First-principles data

crystal	space group	functional	result
Ba2Lu2O5	No. 46	r2SCAN	average Bader volume of Ba 24.4 Å^3; average Bader volume of Lu 13.6 Å^3; average Bader volume of O 16.8 Å^3
Ca9In4	No. 87	r2SCAN	average Bader volume of Ca 18.7 Å^3; average Bader volume of In 64.0 Å^3
CsTl2PaI8	P2/m	r²SCAN+rVV10	average Bader volume of Cs 42.3 Å^3; average Bader volume of Tl 34.6 Å^3; average Bader volume of Pa 20.9 Å^3; average Bader volume of I 51.6 Å^3
SrCaGe	No. 189	r2SCAN	average Bader volume of Sr 22.8 Å^3; average Bader volume of Ca 17.0 Å^3; average Bader volume of Ge 52.1 Å^3